Task: estimate the r2SCAN+rVV10 result for I4_1/a NbO2(101) covered by Pm-3m TmIn3(100).
Answer: d_min (film–substrate) 2.10 Å and interface dipole 0.07 eV

Q: What does r2SCAN+rVV10 give for I4/mmm Ba4Sb2O(101) covered by P6_3/mmc Cr2AlC(0001)?
A: The d_min (film–substrate) is 2.70 Å and the interface dipole is 2.96 eV.

Q: What does r2SCAN+rVV10 give for Ibam SiS2(010) covered by Fm-3m Al(100)?
A: The d_min (film–substrate) is 3.36 Å and the interface dipole is 0.19 eV.

Task: estimate the r2SCAN+rVV10 result for Fm-3m SrF2(111) covered by P-6m2 WN(10-10).
Answer: d_min (film–substrate) 2.11 Å and interface dipole 1.36 eV

Q: What does r2SCAN+rVV10 give for I4/mmm Th2N2Te(102) covered by Pnma Ru2Si(001)?
A: The d_min (film–substrate) is 1.77 Å and the interface dipole is 2.22 eV.

Q: What does r2SCAN+rVV10 give for F-43m AlAs(110) covered by I4/mmm MoSi2(110)?
A: The d_min (film–substrate) is 2.40 Å and the interface dipole is -0.62 eV.

Q: What does r2SCAN+rVV10 give for P6_3/mmc GaS(0001) covered by Pnma Co2Si(001)?
A: The d_min (film–substrate) is 2.26 Å and the interface dipole is 0.30 eV.

Task: estimate the r2SCAN+rVV10 result for I-42d MgGeP2(001) on I-42d ZnSnP2(100).
Answer: closest approach of atoms across the junction 2.32 Å

Q: What does r2SCAN+rVV10 give for I4/mmm Sm2O2Te(103) covered by Im-3m Fe(110)?
A: The d_min (film–substrate) is 2.20 Å and the interface dipole is 2.10 eV.

Q: What does r2SCAN+rVV10 give for Ia-3 In2O3(100) covered by P2_13 RhSi(100)?
A: The d_min (film–substrate) is 1.62 Å.

Task: estimate the r2SCAN+rVV10 result for I4/mmm MoSi2(001) on Fm-3m SrSe(100).
Answer: d_min (film–substrate) 2.91 Å and interface dipole 1.81 eV

Task: estimate the r2SCAN+rVV10 result for P6_3/mmc Mg3BN3(10-10) covered by I4/mmm MoSi2(001).
Answer: d_min (film–substrate) 1.75 Å and interface dipole 1.64 eV

Task: estimate the r2SCAN+rVV10 result for P4/nmm WO3(001) covered by P6_3/mcm Ta5N6(10-10).
Answer: d_min (film–substrate) 1.96 Å and interface dipole -1.96 eV

Q: What does r2SCAN+rVV10 give for Fddd TiGe2(111) on P-4m2 AlInAs2(100) [zincblende (110)]?
A: The d_min (film–substrate) is 2.41 Å and the interface dipole is -0.07 eV.

Task: estimate the r2SCAN+rVV10 result for Pnma LaAsTe(001) covered by Pm-3m Pd3Sn(100).
Answer: d_min (film–substrate) 2.63 Å and interface dipole 1.14 eV

Task: estimate the r2SCAN+rVV10 result for R3c BiAlO3(11-20) covered by P31c Si3N4(10-10).
Answer: d_min (film–substrate) 1.64 Å